Compound	System	Method	Mean length of the Al atom's bonds to the host (in the second atomic layer (a fourfold site)) [Å]	Mean length of the Al atom's bonds to the host (in the second atomic layer (a threefold site)) [Å]	Mean length of the Al atom's bonds to the host (in the fourth atomic layer) [Å]	Average bond length between an Al atom in the sixth atomic layer and its host neighbors [angstrom]
adsorbate-free GaAs(001)-β2(2×4)	neutral Al atom on Ga's site, lateral cell area of 2.55 nm²	r2SCAN+rVV10	2.50	2.42	2.44	2.47